formula  case  method  remark  quadrupole coupling C_Q of ¹⁷O [MHz]
low-density a-InGaZnO₄ (ρ = 4.75 g/cm³)  O atom (bonded to 1 In and 2 Zn; 3.65 Å from the defect) at interstitial H (charge -1; as H on metal; nearest metals In at 1.8 Å, Ga at 2.8 Å, In at 3.1 Å, In at 3.1 Å and Zn at 3.2 Å)  LAK on r²SCAN geometries  such values missed their lab check; a learned potential made the glass; usually not the lowest form at this charge  5.21